DFT results

1. gas-phase reaction RuCp2 + Si(OH)(NH2)3 → Ru(OSi(NH2)3)Cp + CpH, second reactant: a molecular model of a silanol on nitride; surface modeled: silicon nitride: ωB97M-V//ωB97X-D3(BJ) (remark: not checked against measurements; the saddle lies below the separated products; another of the model's groups binds in the highest saddle, which may lie too low; part of the path wasn't followed, so the barrier may be higher) enthalpy of activation at 298 K (singlet pathway, from separated reactants) 170.0 kJ mol⁻¹
2. the gas-phase ligand exchange MoF6 + SiH2Cl2 → MoClF5 + SiH2ClF: CCSD(T)//ωB97X-D3(BJ) (remark: not checked against measurements; its basis overbinds saddles with such heavy atoms, so the barrier is probably too low) enthalpy of activation at 298 K (singlet pathway, from separated reactants) 104.4 kJ mol⁻¹
3. gas-phase abstraction Ru(dmpd)2 + H → Ru(CH3C(CH2)CHC(CH2)CH2)(dmpd) + H2, dmpd: 2,4-dimethylpentadienyl: r2SCAN-D4//ωB97X-D3(BJ) (remark: the same calculation in ωB97M-V missed its lab check on activation energies) activation enthalpy at 298 K relative to the separated reactants on the doublet surface 0.7 kJ mol⁻¹
4. gas-phase reaction CH3NC(CH3)NCO → CH3NCCH2 + NHCO: ωB97M-V in PySCF (remark: this method missed its lab check on main-group barriers) Eyring activation enthalpy at 298 K (single step) 179.4 kJ mol⁻¹
5. gas-phase reaction Al(N(CH3)2)Cl2 → AlHCl2 + CH3NCH2: optB88-vdW//PBE0-D3(BJ) (remark: the same calculation in ωB97M-V missed its lab check on main-group barriers; the saddle lies below the separated products) Eyring activation enthalpy at 298 K (single step) 144.2 kJ mol⁻¹
6. gas-phase reaction VMe4 + NH3 → VMe3(NH2) + CH4: CCSD(T)//PBE0-D3(BJ) (remark: not checked against measurements; the barrier from the reactants' complex may be much higher) Δ‡H (one step, 298 K, from separated reactants) 59.1 kJ mol⁻¹
7. gas-phase reaction Al(CH3CH(CH2)CH3)2(acac) → Al(CH3C(O)CHC(CH2)O)(CH3CH(CH2)CH3) + CH3CH(CH3)CH3, acac: acetylacetonate: PBE0-D3(BJ) (remark: the same calculation in ωB97M-V missed its lab check on main-group barriers) Eyring activation enthalpy at 298 K (single step) 209.5 kJ mol⁻¹, activation entropy ΔS‡ at 298 K, 1 bar, one step -22 J/(mol K)
8. gas-phase reaction TiCp(OMe)3 + SiH4 → TiCpH(OMe)2 + SiH3(OMe): ωB97M(2)//PBE0-D3(BJ) (remark: not checked against measurements) Δ‡H (one step, 298 K, from separated reactants) 43.9 kJ mol⁻¹
9. gas-phase reaction BiH2(SMe) → BiH + MeSH: PBE0-D3(BJ) (remark: not checked against measurements; the products need a change of spin) one-step enthalpy of the transition state relative to the reactants at 298 K 109.9 kJ mol⁻¹, ΔS^‡ for one step at 298 K, 1 bar 3 J/(mol K)
10. H + Al(CH3)3 → H2 + Al(CH2)(CH3)2 (abstraction, gas phase): PBE0-D3(BJ)//ωB97X-D3(BJ) (remark: the same calculation in ωB97M-V missed its lab check on activation energies) activation enthalpy at 298 K relative to the separated reactants on the doublet surface 15.7 kJ mol⁻¹
11. gas-phase reaction Al(CH3)2Br → Al(CH2)Br + CH4: r2SCAN-D4//PBE0-D3(BJ) (remark: the same calculation in ωB97M-V missed its lab check on main-group barriers) Eyring activation enthalpy at 298 K (single step) 316.1 kJ mol⁻¹
12. gas-phase reaction SbH2(NH2) → SbH + NH3: ωB97M-V//PBE0-D3(BJ) (remark: not checked against measurements; the products need a change of spin) one-step enthalpy of the transition state relative to the reactants at 298 K 192.5 kJ mol⁻¹, Gibbs activation energy of the one-step reaction at 298 K and 1 bar 192 kJ mol⁻¹, Gibbs activation energy of the one-step reaction at 500 K and 1 bar 192 kJ mol⁻¹, Gibbs activation energy of the one-step reaction at 700 K and 1 bar 192 kJ mol⁻¹
13. the gas-phase reaction LaEt3 + H2O → LaEt2(OH) + C2H6: PBE0-D3(BJ) (remark: not checked against measurements; the reactants first form a complex; the barrier from the reactants' complex may be much higher) Δ‡H (one step, 298 K, from separated reactants) -63.5 kJ mol⁻¹, single-step activation entropy from isolated reactants at T = 298 K, p = 1 bar -139 J/(mol K)
14. gas-phase reaction SnH3Cl → SnH2 + HCl: ωB97M-V//PBE0-D3(BJ) (remark: not checked against measurements) one-step enthalpy of the transition state relative to the reactants at 298 K 206.8 kJ mol⁻¹, Gibbs activation energy of the one-step reaction at 298 K and 1 bar 203 kJ mol⁻¹, Gibbs activation energy of the one-step reaction at 500 K and 1 bar 200 kJ mol⁻¹, Gibbs activation energy of the one-step reaction at 700 K and 1 bar 198 kJ mol⁻¹
15. gas-phase reaction Mo(OMe)6 → MoH(OMe)5 + HCHO: CCSD(T)//PBE0-D3(BJ) (remark: not checked against measurements) one-step enthalpy of the transition state relative to the reactants at 298 K 204.2 kJ mol⁻¹
16. gas-phase oxidative addition WCp2 + HCl → WHCp2Cl: r2SCAN-D4//ωB97X-D3(BJ) (remark: the same calculation in ωB97M-V missed its lab check on activation energies; strong spin-orbit coupling is left out) enthalpy of activation at 298 K (singlet pathway, from separated reactants) 22.2 kJ mol⁻¹